Calculated properties

Within DFT (r2SCAN), CoNi$_{2}$Al$_{3}$Si$_{4}$ (space group #139) is found to have a formation energy of -0.36 eV/atom.
the (001) Cu$_{4}$TiS$_{4}$ surface (space group #121) (slab: large) was studied in the study of adsorption in HSE06+D4 (starting from r2SCAN+rVV10's structures), where its adsorption energy of CO by HSE06+D4 equals -0.55 eV.
Within r2SCAN+rVV10, HfZrO4 (space group P21/c) is found to have a density of 7.31 g/cm³, an energy above competing phases of 65 meV/atom and a cohesive energy of 7.78 eV/atom.
Within DFT (r2SCAN), CaSnF6 (space group Fm-3m) is found to have a formation energy of -3.32 eV/atom.
BaLaMg$_{4}$Cu$_{18}$ (space group #187) was studied in DFT (r2SCAN), where its surface energy of the lowest termination of the easiest face equals 0.20 J/m² and its work function of the lowest termination of the easiest face equals 2.19 eV.
Within r2SCAN+rVV10, AgNiVO$_{4}$ (space group #62) is found to have a largest atomic moment of 1.61 μB, a magnetisation of 0.00 T and a lead of parallel spins over the best other order of -5 meV per magnetic atom.
Ni$_{2}$GeO$_{4}$ (space group #227) was studied in r2SCAN+U, where its density equals 6.03 g/cm³ and its energy above competing phases equals -49 meV/atom.
The (001) surface of Ca2BeZn3P4 (space group C2/m) was studied in DFT (r2SCAN), where its surface energy equals 0.58 J/m2.
CsKAgNbS$_{4}$ (space group #43) was studied in r2SCAN+rVV10, where its density equals 3.51 g/cm³ and its cohesive energy equals 4.16 eV/atom.
Within DFT (r2SCAN), a neutral Cu vacancy in PdCu2Al3 (space group P-3m1) is found to have a change of the net moment by a vacancy of 0.00 μB.
the (210) BaSr$_{2}$BiI$_{2}$Br surface (space group #123) was studied in DFT (r2SCAN), where its surface energy equals 0.31 J/m2.
AgBiCuSbS$_{4}$ (space group #31) was studied in r2SCAN+D4, where its bulk modulus equals 46 GPa.
Y3Ge5Br (space group I-4m2) was studied in r2SCAN+rVV10, where its net magnetic moment equals 0.00 μB/atom.
W$_{2}$B (space group #70) was studied in DFT (r2SCAN), where its bulk modulus equals 347 GPa.
Ta2RuAu (space group P4/nmm) was studied in DFT (r2SCAN), where its volume equals 16.8 Å³/atom.
NiPtSi$_{2}$ (space group #31) was studied in DFT (r2SCAN), where its volume equals 13.6 Å³/atom.
LiY$_{3}$SiS$_{7}$ (space group #173) was studied in DFT (r2SCAN), where its theoretical least direct gap equals 2.76 eV.
Within DFT (r2SCAN), the (015) Ta$_{3}$Ni$_{4}$Si$_{4}$ surface (space group #71) (spin-restricted) is found to have a surface energy of 2.22 J/m2.
Within r2SCAN+U, 2H-barium nickelate (space group P6₃/mmc, #194) is found to have a bulk modulus of 99 GPa.
Sn$_{7}$Nb$_{12}$O$_{44}$ (space group #2) was studied in DFT (r2SCAN), where its volume equals 12.2 Å³/atom.
the (11$\bar{2}$0) Mg$_{2}$Mo$_{3}$O$_{8}$ surface (space group #186) was studied in r2SCAN+U+rVV10, where its ionization energy equals 6.08 eV.
Within DFT (r2SCAN), Rb$_{2}$HfO$_{3}$ (space group #63) is found to have a density of 5.69 g/cm³, an energy above competing phases of -50 meV/atom and a cohesive energy of 5.44 eV/atom.
Ti7Nb2N9 (space group Fm-3m) was studied in DFT (r2SCAN), where its formation energy equals -1.76 eV/atom.
Within DFT (LDA), Zr2NiCuInSn (space group R3m) is found to have a density of 8.07 g/cm³ and an energy above competing phases of 21 meV/atom.